ωB97M-V without VV10//ωB97X-D3(BJ) run on gaseous MoMeCl2, name: dichloro(methyl)molybdenum finished: total dipole moment = 2.13 D
ωB97M-V without VV10//ωB97X-D3(BJ) run on gaseous GaClBr, name: bromochlorogallium finished: total dipole moment = 1.75 D
PBE0-D3(BJ) run on gaseous Zn(iPr)Cl finished: permanent dipole moment = 2.81 D, energy of the highest-lying occupied molecular orbital = -7.59 eV, calculated E_gap (HOMO-LUMO) = 6.90 eV, zero-point energy (ZPE) = 247.4 kJ/mol, S°(298 K) = 359 J/(mol K), harmonic vibrational frequency of the most intense IR band = 3017 cm⁻¹
scalar-relativistic r2SCAN run on isolated neutral V–W atom pair, lowest electronic state found, positive when W carries the partial positive charge finished: dipole moment at a separation of 1.3 Å = -2.87 D, dipole moment at a separation of 1.4 Å = -2.79 D, dipole moment at a separation of 1.5 Å = -2.67 D, dipole moment at a separation of 1.6 Å = -2.54 D, dipole moment at a separation of 1.8 Å = -1.84 D, dipole moment at a separation of 2 Å = -1.66 D
PBE0-D3(BJ) run on gaseous (CH3)2NNH2 finished: permanent electric dipole moment = 1.53 D, highest occupied molecular orbital (HOMO) level = -6.44 eV, calculated ΔE_HOMO-LUMO = 6.20 eV, zero-point energy (ZPE) = 287.3 kJ/mol, S°(298 K) = 300 J/(mol K)
PBE0-D3(BJ) run on gaseous TaF4(NHMe) finished: permanent dipole moment = 2.95 D, energy of the highest-lying occupied molecular orbital = -8.23 eV, calculated E_gap (HOMO-LUMO) = 6.09 eV, zero-point energy (ZPE) = 166.4 kJ/mol, S°(298 K) = 407 J/(mol K), harmonic vibrational frequency of the most intense IR band = 645 cm⁻¹
scalar-relativistic r2SCAN run on an isolated pair of neutral Be and Lu atoms, lowest electronic state found, positive if the Lu end is positive finished: dipole moment at a separation of 0.15 Å = 0.15 D, dipole moment at a separation of 0.2 Å = 0.11 D, dipole moment at a separation of 0.25 Å = 0.18 D, dipole moment at a separation of 0.3 Å = 0.29 D, dipole moment at a separation of 0.35 Å = 0.97 D, dipole moment at a separation of 0.4 Å = 0.61 D
ωB97M-V without VV10//ωB97X-D3(BJ) run on gaseous Nb(NtBu)(OH), name: (tert-butylimido)(hydroxo)niobium (remark: a ground state's spin is unsure) finished: total dipole moment = 0.52 D
ωB97M-V without VV10//ωB97X-D3(BJ) run on gaseous AlMe(nBu), name: butyl(methyl)aluminium finished: total dipole moment = 0.98 D
ωB97M-V without VV10//ωB97X-D3(BJ) run on gaseous Fe(C6H6), name: (benzene)iron (remark: spin-contaminated) finished: total dipole moment = 1.77 D
rev-vdW-DF2 run on gaseous Zn2(C7H14NS2)4 (C7H14NS2 has SMILES CCCCCCNC(=S)[S-]), from the crystal with space group P-1, 1 formula unit per primitive cell finished: total dipole moment = 0.00 D, mean r(Zn–S) = 2.376 Å
PBE0-D3(BJ) run on gaseous CoCl2(PMe3) (remark: a ground state's spin is unsure) finished: permanent dipole moment = 7.08 D, energy of the highest-lying occupied molecular orbital = -6.89 eV, calculated E_gap (HOMO-LUMO) = 4.45 eV, zero-point energy (ZPE) = 306.2 kJ/mol, S°(298 K) = 475 J/(mol K), harmonic vibrational frequency of the most intense IR band = 436 cm⁻¹
ωB97M-V without VV10//ωB97X-D3(BJ) run on gaseous SiFBrI2, name: bromofluorodiiodosilane finished: total dipole moment = 0.90 D
ωB97M-V without VV10//ωB97X-D3(BJ) run on gaseous GaH3, name: gallium trihydride finished: total dipole moment = 0.01 D
PBE0-D3(BJ) run on gaseous BCl finished: permanent dipole moment = 1.61 D, energy of the highest-lying occupied molecular orbital = -7.47 eV, calculated E_gap (HOMO-LUMO) = 5.53 eV, zero-point energy (ZPE) = 5.1 kJ/mol, S°(298 K) = 213 J/(mol K), harmonic vibrational frequency of the most intense IR band = 844 cm⁻¹
scalar-relativistic r2SCAN run on isolated neutral Mg–Bi atom pair, lowest electronic state found, positive when Bi carries the partial positive charge finished: dipole moment at a separation of 1.2 Å = -1.33 D, dipole moment at a separation of 1.3 Å = -1.64 D, dipole moment at a separation of 1.4 Å = -1.95 D, dipole moment at a separation of 1.5 Å = -1.31 D, dipole moment at a separation of 1.6 Å = -1.75 D, dipole moment at a separation of 1.8 Å = -2.61 D